We ran PBE+D3(BJ) on a neutral oxygen vacancy (V(O)) (site 2 of 2) in CuGaO2 in Pna21, #33 (32-atom supercell, elemental reference states) (remark: doubtful: it includes the strain energy of another functional's geometry) and found that its formation energy is 2.12 eV.
We ran HSE06@PBE on a (010)-oriented surface of Al2AsInP2 in Imm2, #44 (12.0 Å thick layer) and found that its theoretical bandgap energy is 1.42 eV.
When Ag substituting for Zn (site 1 of 2) in Zn2HfSnO6 in R3 (12.5% Ag) is calculated with PW91, the theoretical max. energy gap near EF is 1.759 eV and the theoretical E_LUMO − E_HOMO is 0.000 eV.
When Al2InGa3P6 in Cm is calculated with GGA-PBE (remark: doubtful: it includes the strain energy of another functional's geometry), the ΔEf is -0.44 eV per atom.
We ran LDA on ordered In0.125Ga0.875Se in P-42m, #111 (remark: doubtful: it includes the strain energy of another functional's geometry) and found that its ΔEf is -0.39 eV per atom.
When a (11-20)-oriented surface of O3Te in R-3c, #167 (10.1 Å thick layer) is calculated with MACE-MPA-0 (machine-learned potential), the surface formation energy is 0.87 J m-2.
We ran GGA-PBE on silicon-site nickel (Ni(Si)) in Si2Zr in Fddd, #70 (1 out of 24) and found that its density of states within about 0.4 eV of the Fermi energy is 0.461 states/eV per atom.
We ran GGA-PBEsol on Al4Ga2InO12Sc in P1, #1 and found that its mean atomic volume is 10.8 Å³ per atom.
We ran LDA on a (11-20)-oriented surface of ordered Ta0.5Nb0.5C in R-3m, #166 (9.4 Å thick layer) and found that its density of states within about 0.2 eV of the Fermi energy is 0.396 states/eV per atom.
When BaO6PbSnTi in Pm, #6 is calculated with GGA-PBEsol, the mean atomic volume is 13.6 Å³ per atom.
We ran r²SCAN+rVV10 on Ga7AsSb6 in R3m (remark: doubtful: it includes the strain energy of another functional's geometry) and found that its ΔEf is -0.22 eV per atom.
We ran PET-OMat-S (machine-learned potential) on Bi substituting for Mg in cubic perovskite KMgF3 in Pm-3m (1 in 7) and found that its substitutional energy is 6.65 eV.
When Zr4AlPb in P-6m2 is calculated with EAM (force field), the shear modulus (VRH average) is 11.47 GPa, the Hill-averaged Young's modulus is 33.19 GPa, the C11 is 126.7 GPa, the C12 is 110.2 GPa, the C13 is 72.94 GPa and the C33 is 164.3 GPa.
We ran GGA-PBE on rhodium-site aluminum (Al(Rh)) (site 1 of 2) in IrO8Rh3 in C2/m, #12 (1 out of 6) and found that its lattice parameter along the a axis is 9.039 Å, its unit-cell edge length b is 6.196 Å, its unit cell dimension c is 4.522 Å, its average of the 6 shortest interatomic distances from the doping site is 1.929 Å and its volume change per atom is -1.599 %.
When BO4Sb in I41/amd, #141 is calculated with r²SCAN, the lattice parameter along the a axis is 6.235 Å and the unit cell dimension c is 5.546 Å.
We ran LDA on a (001)-oriented surface of bcc Nb (4.9 Å thick layer) and found that its density of states within about 0.2 eV of the Fermi energy is 0.904 states/eV per atom.
When a neutral cadmium vacancy (V(Cd)) in AlBaCdSi2 in P3m1, #156 (30-atom supercell, elemental reference states) is calculated with AM05 (remark: doubtful: it includes the strain energy of another functional's geometry), the formation energy is 0.39 eV.
We ran PBE+D3(BJ) on ordered In0.5Ga0.5S in P-6m2, #187 and found that its C13 is 11.24 GPa, its C33 is 38.29 GPa and its C44 is 9.35 GPa.
We ran GGA-PBEsol on Ge2O8SiTi in Pmmn, #59 and found that its ΔEf is -2.29 eV per atom.
We ran GGA-PBEsol on AsLu2O8V in I-4m2, #119 (remark: doubtful) and found that its hole effective mass (harmonic mean over directions) is 5.036 mₑ.
When a (10-10)-oriented surface of hexagonal InN (6.2 Å thick layer) is calculated with optB88-vdW (remark: doubtful: it includes the strain energy of another functional's geometry), the surface formation energy is 1.35 J m-2.
When ordered Ga0.8Al0.2As in Cm, #8 is calculated with GGA-PBE, the lowest optical-branch frequency at the BZ center (negative for an imaginary mode) is 67.94 cm-1.
We ran GGA-PBEsol on a neutral hydrogen vacancy (V(H)) (next to 2 Cs and 4 Rb) in ordered Cs0.25Rb0.75H in Pm-3m, #221 (32-atom supercell, elemental reference states) and found that its formation energy is 0.88 eV.
We ran GGA-PBE on a (100) slab of AsMn2 (~7 Å thick, outermost Mn replaced by Cu) and found that its net magnetization is 1.31 μB/atom.
When a (010)-oriented surface of LuN3Sc2 in Immm, #71 (6.9 Å thick layer) is calculated with GGA-PBE, the surface formation energy is 1.16 J m-2.
When a sheet of HfSn3Se8 in P-3m1 (3 layers) is calculated with HSE06@PBE, the ionization energy is 6.41 eV.
We ran PET-OMAD-S (machine-learned potential) on a (100)-oriented surface of D022 Al3Ti (5.7 Å thick layer) and found that its surface formation energy is 1.88 J m-2.
We ran GGA-PBEsol on the (10-10) surface of Sn3SeTe2 in P-3m1 (3.8 Å film) and found that its ⟨dNN⟩ is 2.844 Å, its separation of the film's two opposite outermost atomic planes is 2.178 Å and its shortest interatomic distance is 2.790 Å.
We ran r²SCAN on the (010) surface of Li3Al2GaO6 in C2/m (4.3 Å film) and found that its ⟨dNN⟩ is 1.855 Å, its separation of the film's two opposite outermost atomic planes is 2.902 Å and its shortest interatomic distance is 1.740 Å.
When a neutral native titanium interstitial (Ti(i)) in fcc Ti (27-atom supercell) is calculated with r²SCAN, the density of states within about 0.4 eV of the Fermi energy is 1.442 states/eV per atom.
When a (100)-oriented surface of ordered Ga0.4Al0.6Sb in C2, #5 (4.9 Å thick layer) is calculated with GGA-PBEsol, the theoretical bandgap energy is 0.00 eV.
We ran GGA-PBE on a (11-20)-oriented surface of wurtzite Si0.5Ge0.5 (film thickness: 7.9 Å, termination: H) and found that its ionization energy is 4.79 eV.